First-principles data

[ωB97X-D3(BJ)] activated complex in the gas-phase protolytic reaction between Al(CH₃)₃ and PH₃ that yields Al(CH₃)₂(PH₂) and CH₄, on the S = 0 spin surface: magnitude of ν_imag = 1278 1/cm, Al–H distance for the extra bond between the two reactants = 1.72 Å, Mayer bond order for the additional inter-reactant Al-H bond = 0.23, Hirshfeld fragment charge (first reactant) = 0.00 e
[ωB97X-V] activated complex of the gas-phase reaction in which SiHCl₃ silylates MoI₄ to yield Mo(SiCl₃)I₃ and HI, reaction in the triplet state: magnitude of ν_imag = 409 1/cm, Mo–H distance for the extra bond between the two reactants = 1.83 Å, Mayer bond order for the additional inter-reactant Mo-H bond = 0.33, Hirshfeld fragment charge (first reactant) = 0.01 e, total spin population on the atoms of the first reactant = 1.99
[ωB97X-D3(BJ)] the transition state of the gas-phase ligand exchange Pt(CH3)2(cod) + SiH2Cl2 → PtH(CH3)(cod) + SiHCl2CH3, singlet path, step 1 of 2; cod: 1,5-cyclooctadiene: magnitude of ν_imag = 93 1/cm, Pt–Si distance for the extra bond between the two reactants = 2.61 Å, Mayer bond order for the additional inter-reactant Pt-Si bond = 0.36, Hirshfeld fragment charge (first reactant) = 0.13 e
[ωB97X-D3(BJ)] the transition state of the gas-phase protolysis Ru(Me-amd)2(CO)2 + HCOOH → Ru(Me-amd)(HCOO)(CO)2 + HMe-amd, singlet path; HMe-amd: N,N'-dimethylacetamidine, Me-amd: N,N'-dimethylacetamidinate: magnitude of ν_imag = 121 1/cm, Hirshfeld fragment charge (first reactant) = 0.43 e
[ωB97X-D3(BJ)] transition state of the gas-phase protolysis Mo(N(CH3)2)4 + (CH3)3CNH2 → Mo((CH3)3CNH)(N(CH3)2)3 + HN(CH3)2, on the S = 0 spin surface: magnitude of ν_imag = 680 1/cm, Hirshfeld fragment charge (first reactant) = 0.17 e
[ωB97X-D3(BJ)] transition state for the protolysis reaction NbI₅ + CH₃CH(CH₃)OH → Nb(CH₃CH(CH₃)O)I4 + HI in the gas phase, on the S = 0 spin surface: magnitude of ν_imag = 962 1/cm, Hirshfeld fragment charge (first reactant) = -0.02 e
[ωB97X-D3(BJ)] the transition state of the gas-phase ligand exchange In(CH3)3 + GeH4 → InH(CH3)2 + GeH3CH3, singlet path: magnitude of ν_imag = 445 1/cm, In–Ge distance for the extra bond between the two reactants = 2.88 Å, Mayer bond order for the additional inter-reactant In-Ge bond = 0.29, Hirshfeld fragment charge (first reactant) = 0.04 e
[ωB97X-D3(BJ)] activated complex in the gas-phase protolytic reaction between NbCl₄F and HF that yields NbCl₃F₂ and HCl, on the S = 0 spin surface: magnitude of ν_imag = 652 1/cm, Hirshfeld fragment charge (first reactant) = 0.06 e
[ωB97X-D3(BJ)] transition state of the gas-phase abstraction Pt(CH3)2(cod) + NH2 → Pt(cyclo[CH2CH2CHCHCH2CHCHCH])(CH3)2 + NH3, doublet path; cod: 1,5-cyclooctadiene: magnitude of ν_imag = 1563 1/cm, Hirshfeld fragment charge (first reactant) = 0.06 e, total spin population on the atoms of the first reactant = 0.42
[ωB97X-D3(BJ)] transition state of the gas-phase reaction CoCp2 + C6H5OH → Co(OC6H5)Cp + CpH, doublet path; second reactant: a molecular model of a phenolic hydroxyl; surface modeled: an oxidised carbon mask, or a resist: magnitude of ν_imag = 1146 1/cm, Hirshfeld fragment charge (first reactant) = 0.08 e, total spin population on the atoms of the first reactant = 0.99
[B3LYP-D4/C-PCM] the first transition state in the aqueous cleavage of the Nb-O bond of NbO(OH)2-ONbO(OH)2 (a cluster model of Nb2O5) by HF2⁻, 3 further explicit waters, etchant at 1 mol/L, a path on which the metal first binds the new group; at this point: Nb-F forms and H transfer: magnitude of the imaginary frequency ν‡ = 80 1/cm
[ωB97X-D3(BJ)] saddle point for the gas-phase Si(CH₃)₃(OCH₃) + Al(CH₃)₃ → Si(CH₃)₄ + Al(CH₃O)(CH₃)₂ ligand-exchange reaction, on the S = 0 spin surface: magnitude of ν_imag = 225 1/cm, Hirshfeld fragment charge (first reactant) = 0.04 e
[B3LYP-D4/C-PCM] first transition state in the aqueous cleavage of the Hf-O bond of Hf(OH)3-OZr(OH)3 (a cluster model of doped or mixed HfO2) by H2O2 (keeping its O-O bond), 3 further explicit waters, etchant at 1 mol/L, a path on which the metal first binds the new group; at this point: Hf-O forms: magnitude of the imaginary frequency ν‡ = 87 1/cm, forming Hf–O bond distance = 3.007 Å, angle between the forming bond and the leaving-group bond = 70 degrees
[ωB97X-D3(BJ)] the transition state of the gas-phase abstraction Ir(EtCp)(CO)2 + NH2 → Ir(cyclo[C(CH2CH2)CHCHCHCH])(CO)2 + NH3, doublet path: magnitude of ν_imag = 1851 1/cm, Hirshfeld fragment charge (first reactant) = 0.06 e, total spin population on the atoms of the first reactant = 0.48
[ωB97X-D3(BJ)] transition state of the gas-phase protolysis Rh(MeCp)(chd) + PH3 → Rh(PH2)(chd) + MeCpH, singlet path; MeCpH: 1-methylcyclopentadiene, chd: 1,3-cyclohexadiene: magnitude of ν_imag = 1231 1/cm, Hirshfeld fragment charge (first reactant) = 0.03 e
[ωB97X-D3(BJ)] transition state of the gas-phase protolysis Rh(C2H4)2(acac) + N2H4 → Rh(NH2NH)(C2H4)2 + Hacac, singlet path; Hacac: acetylacetone (enol), acac: acetylacetonate: magnitude of ν_imag = 93 1/cm, Hirshfeld fragment charge (first reactant) = 0.10 e